Simulation summary

1. Li3Mo4O5N3 in P6_3mc, hexagonal: r²SCANh magnetic moment 0.00 μB per atom
2. gallium titanium nitride (GaTiN2) in P3m1, trigonal: r²SCAN magnetic moment 0.00 μB per atom
3. BaMoS3 in Pnma: r²SCAN magnetic moment 0.29 μB per atom
4. Ca2SnS4 in Fdd2: r²SCAN+rVV10 magnetic moment 0.00 μB per atom
5. Bi2SnS5 in R-3m: r²SCAN+rVV10 magnetic moment 0.00 μB per atom
6. strontium lanthanum copper oxide (SrLa2CuO5) in C2/m, monoclinic: r²SCAN magnetic moment 0.00 μB per atom
7. NiAs-type CrSe in P6_3/mmc, hexagonal: r²SCAN magnetic moment 2.00 μB per atom
8. magnesium hafnium boride (Mg3Hf5B8) in P-3m1, trigonal: r²SCAN magnetic moment 0.00 μB per atom
9. protactinium osmium boride (PaOs3B) in P-6m2, hexagonal: r²SCAN magnetic moment 0.00 μB per atom
10. GeV2S5 in P-1, triclinic: r²SCAN+rVV10 (remark: the magnetic order is undecided) magnetic moment 0.25 μB per atom
11. niobium iron carbide (NbFeC) in P4/nmm, tetragonal: r²SCAN magnetic moment 0.00 μB per atom
12. intermetallic Mn4Ir3Al4 in P4/mmm, tetragonal: r²SCAN magnetic moment 0.08 μB per atom
13. silver indium aluminum oxide (Ag2InAlO4) in Pc, monoclinic: r²SCAN magnetic moment 0.00 μB per atom
14. intermetallic Cr3Pd in Pm-3n, cubic: r²SCAN magnetic moment 0.00 μB per atom
15. magnesium cobalt oxide (MgCo2O3) in Cmc2_1, orthorhombic: HSE06 magnetic moment 0.00 μB per atom
16. NiB8 in Imma: r²SCAN magnetic moment 0.00 μB per atom